DFT results

r²SCAN on HSE06 geometries gives the nitrogen-sulfur pair (N_C–S_C) in 4H-SiC (4H polytype, charge 0, spin 1/2, on the hexagonal site of C and the quasi-cubic site of C, about Cs symmetry, nucleus: C with 4 Si at 1.84 to 1.89 Å, 1.84 Å from the atom with the most spin) (remark: probably depends on the cell's size; rough, as it's sensitive to the k-mesh; in a test radical the isotropic part was over 25% off the all-electron value) an A_iso(¹³C) of 49.1 MHz and a dipolar ¹³C hyperfine coupling constant T (A∥ = a_iso + 2T) of 1.27 MHz. PBEsol on HSE06 geometries predicts that substitutional nickel (Ni_C) in cubic diamond (C) (charge -2, spin 1, about C3v symmetry, nucleus: C with 4 C at 1.53 to 1.55 Å, 3.92 Å from the atom with the most spin, mean of 6 alike) has an A_iso(¹³C) of 14.7 MHz, a dipolar ¹³C hyperfine coupling constant T (A∥ = a_iso + 2T) of 1.38 MHz and an atomic spin population (Voronoi partitioning) of 0.022 electrons.